Simulation summary

crystal; symmetry; theory; result
BaPb5HfO8; Immm; HSE06; "ρ 8.908 g/cm3; mean nearest-neighbor separation 2.362 angstrom; lattice parameter a 7.221 angstrom; lattice parameter b 7.379 angstrom; c lattice constant 10.35 angstrom; Ba–neighbour distance averaged over the 6 closest atoms 2.639 angstrom"
In₈AlGaP₄Sb₆; #5; r2SCAN; "ρ 5.189 g/cm3; mean nearest-neighbor separation 2.660 angstrom; lattice parameter a 6.212 angstrom; lattice parameter b 31.01 angstrom; c lattice constant 6.213 angstrom; conventional unit cell angle β 90.28 degrees"
In2GaS4; P21/m; rev-vdW-DF2; "ρ 4.767 g/cm3; mean nearest-neighbor separation 2.522 angstrom; lattice parameter a 6.555 angstrom; lattice parameter b 3.755 angstrom; c lattice constant 12.32 angstrom; conventional unit cell angle β 100.7 degrees"
In₂Al₂SeS₃; #8; r2SCAN; "ρ 3.565 g/cm3; mean nearest-neighbor separation 2.392 angstrom; lattice parameter a 10.79 angstrom; lattice parameter b 5.817 angstrom; c lattice constant 6.824 angstrom; conventional unit cell angle β 93.74 degrees"
Cu2Co2TiSnSe8; C2/m; r2SCAN; "ρ 6.144 g/cm3; mean nearest-neighbor separation 2.432 angstrom; lattice parameter a 12.48 angstrom; lattice parameter b 7.363 angstrom; c lattice constant 7.392 angstrom; conventional unit cell angle β 123.9 degrees"
Zr₂Te₅S; #6; r2SCAN+D3(BJ); "ρ 6.258 g/cm3; mean nearest-neighbor separation 2.758 angstrom; lattice parameter a 5.804 angstrom; lattice parameter b 3.895 angstrom; c lattice constant 10.10 angstrom; conventional unit cell angle β 97.84 degrees"
Ni₂PtAg₅; #65; r2SCAN; "ρ 11.57 g/cm3; mean nearest-neighbor separation 2.710 angstrom; lattice parameter a 7.760 angstrom; lattice parameter b 8.091 angstrom; c lattice constant 3.894 angstrom; Pt–neighbour distance averaged over the 12 closest atoms 2.762 angstrom"
Mo₃W₃Si₂; #155; r2SCAN; "ρ 12.65 g/cm3; mean nearest-neighbor separation 2.520 angstrom; lattice parameter a 6.928 angstrom; c lattice constant 8.484 angstrom; Mo–neighbour distance averaged over the 14 closest atoms 2.847 angstrom; W–neighbour distance averaged over the 14 closest atoms 2.846 angstrom"